DFT results

formula & system & theory & H–N bond length of the newly formed bond in the product [Å] \\
\hline
bare TiN(100) & reaction toluidine → C7H8N* + H* (by N-H scission, with the H going to the surface's N; toluidine = p-toluidine), 1.16 nm² cell & r2SCAN+rVV10 & 1.04 \\